Simulation summary

[LAK on r2SCAN geometries] am-In₂O₃, O atom (bonded to 3 In; to 4 In without the defect; 2.82 Å from the defect) at an O vacancy holding one H (charge +1; as H on metal; the missing O was bonded to 3 In; nearest metals In at 2.0 Å, In at 2.2 Å, In at 2.5 Å, In at 3.2 Å and In at 3.7 Å) (remark: such values missed their lab check; a learned potential made the glass): quadrupole coupling C_Q of ¹⁷O = 4.46 MHz
[HSE06 on r2SCAN geometries] amorphous In-Ga-Zn-O (In:Ga:Zn = 1:3:6), O atom (bonded to 4 Zn; 3.78 Å from the defect) at interstitial H (charge +1; as a hydroxyl; nearest metals Zn at 2.4 Å, Zn at 2.5 Å, Zn at 2.7 Å, Ga at 2.9 Å and In at 2.9 Å) (remark: such values missed their lab check; a learned potential made the glass): quadrupole coupling C_Q of ¹⁷O = 1.64 MHz
[HSE06 on r2SCAN geometries] amorphous InGaZnO4 of low density (5.53 g/cm³), O atom (of a hydroxyl; neighbours In at 2.06 Å (which has 5 O), In at 2.10 Å (6 O); H at 0.988 Å; 0.99 Å from the defect) at interstitial H (charge +1; as a hydroxyl; nearest metals In at 2.6 Å, In at 2.6 Å, Ga at 2.8 Å, Zn at 3.1 Å and In at 3.1 Å) (remark: such values missed their lab check; a learned potential made the glass; includes a lasting rearrangement of the glass; the sign means little, as η is near 1): quadrupole coupling C_Q of ¹⁷O = 6.28 MHz, field-gradient asymmetry η = 0.75
[HSE06 on r2SCAN geometries] amorphous In-Ga-Zn oxide (In:Ga:Zn = 1:1:2), O atom (bonded to 1 Ga and 2 Zn; 2.77 Å from the defect) at an O vacancy (charge 0; the missing O was bonded to 1 In and 3 Zn; nearest metals In at 1.6 Å, Zn at 1.8 Å, Zn at 2.3 Å, Zn at 2.4 Å and Ga at 3.6 Å) (remark: such values missed their lab check; a learned potential made the glass): quadrupole coupling C_Q of ¹⁷O = 5.56 MHz
[HSE06 on r2SCAN geometries] amorphous In-Zn mixed oxide with a molar In-to-Zn ratio of 1:3, O atom (bonded to 1 In and 3 Zn at 1.95 to 2.14 Å), pristine, quenched model 4 (remark: such values missed their lab check; a learned potential made the glass): quadrupole coupling C_Q of ¹⁷O = 3.28 MHz
[r2SCAN] amorphous In-Ga-Zn-O (In:Ga:Zn = 2:2:1), O atom (bonded to 1 In, 1 Ga and 1 Zn at 1.89 to 2.12 Å) (the lower in coupling of 2 such), pristine, quenched model 6 (remark: such values missed their lab check; a learned potential made the glass): quadrupole coupling C_Q of ¹⁷O = 5.56 MHz, field-gradient asymmetry η = 0.20
[LAK on r2SCAN geometries] amorphous In-Ga-Zn-O (In:Ga:Zn = 4:2:3), O atom (bonded to 3 In and 1 Zn; 2.65 Å from the defect) at interstitial H (charge -1; as H on metal; nearest metals Ga at 1.6 Å, Zn at 2.0 Å, In at 2.7 Å, Zn at 3.0 Å and Zn at 3.3 Å) (remark: such values missed their lab check; a learned potential made the glass; usually not the lowest form at this charge): quadrupole coupling C_Q of ¹⁷O = 2.30 MHz
[LAK on r2SCAN geometries] amorphous In-Ga-Zn-O (In:Ga:Zn = 2:1:1), O atom (bonded to 2 In and 1 Zn at 2.00 to 2.12 Å), pristine, quenched model 5 (remark: such values missed their lab check; a learned potential made the glass): quadrupole coupling C_Q of ¹⁷O = 5.71 MHz
[HSE06 on r2SCAN geometries] amorphous In-Ga-Zn-O (In:Ga:Zn = 1:3:2), O atom (bonded to 1 In and 2 Ga; 3.77 Å from the defect) at an O vacancy (charge 0; the missing O was bonded to 3 Ga; nearest metals Ga at 1.4 Å, Ga at 1.7 Å, Ga at 2.1 Å, Ga at 3.5 Å and Ga at 3.5 Å) (remark: such values missed their lab check; a learned potential made the glass): quadrupole coupling C_Q of ¹⁷O = 2.95 MHz
[LAK on r2SCAN geometries] am-Ga₂O₃, O atom (bonded to 3 Ga at 1.83 to 1.99 Å) (the higher in coupling of 2 such), pristine, quenched model 4 (remark: such values missed their lab check; a learned potential made the glass): quadrupole coupling C_Q of ¹⁷O = 6.30 MHz
[r2SCAN] amorphous In-Ga-Zn-O (In:Ga:Zn = 2:1:3), O atom (bonded to 1 In, 1 Ga and 2 Zn; 2.77 Å from the defect) at an O vacancy holding one H (charge +1; as H on metal; the missing O was bonded to 1 In, 2 Ga and 1 Zn; nearest metals Ga at 1.8 Å, Zn at 2.0 Å, Ga at 2.3 Å, In at 2.6 Å and In at 3.3 Å) (remark: such values missed their lab check; a learned potential made the glass): quadrupole coupling C_Q of ¹⁷O = 1.93 MHz, field-gradient asymmetry η = 0.61
[HSE06 on r2SCAN geometries] amorphous In-Ga mixed oxide with a molar In-to-Ga ratio of 1:2, O atom (bonded to 2 In and 2 Ga at 1.86 to 2.36 Å), pristine, quenched model 1 (remark: such values missed their lab check; a learned potential made the glass): quadrupole coupling C_Q of ¹⁷O = -1.90 MHz
[LAK on r2SCAN geometries] amorphous In-Ga-Zn-O (In:Ga:Zn = 3:1:1), O atom (bonded to 1 In and 2 Ga; to 2 In and 2 Ga without the defect; 2.66 Å from the defect) at an O vacancy (charge 0; the missing O was bonded to 3 In and 1 Ga; nearest metals In at 2.1 Å, In at 2.1 Å, Ga at 2.2 Å, In at 2.4 Å and In at 2.6 Å) (remark: such values missed their lab check; a learned potential made the glass; it may ionize in a larger cell): quadrupole coupling C_Q of ¹⁷O = 4.32 MHz
[LAK on r2SCAN geometries] amorphous In-Ga-Zn oxide (In:Ga:Zn = 1:1:4), O atom (bonded to 4 Zn at 1.97 to 2.03 Å), defect-free, quenched sample 3 (remark: such values missed their lab check; a learned potential made the glass): quadrupole coupling C_Q of ¹⁷O = -2.78 MHz
[r2SCAN with semicore states] amorphous In-Ga-Zn-O (In:Ga:Zn = 3:1:2), O atom (bonded to 4 In at 2.16 to 2.21 Å), pristine, quenched model 2 (remark: such values missed their lab check; a learned potential made the glass): quadrupole coupling C_Q of ¹⁷O = 2.22 MHz
[LAK on r2SCAN geometries] amorphous In-Zn mixed oxide with a molar In-to-Zn ratio of 2:1, O atom (bonded to 1 In and 3 Zn; 3.55 Å from the defect) at interstitial H (charge +1; as a hydroxyl; nearest metals Zn at 2.4 Å, In at 2.7 Å, In at 2.7 Å, Zn at 2.8 Å and In at 2.9 Å) (remark: such values missed their lab check; a learned potential made the glass; includes a lasting rearrangement of the glass): quadrupole coupling C_Q of ¹⁷O = 1.90 MHz
[LAK on r2SCAN geometries] amorphous In-Ga-Zn-O (In:Ga:Zn = 5:1:6), O atom (bonded to 1 In, 1 Ga and 2 Zn at 1.90 to 2.12 Å), pristine, quenched model 2 (remark: such values missed their lab check; a learned potential made the glass): quadrupole coupling C_Q of ¹⁷O = -1.12 MHz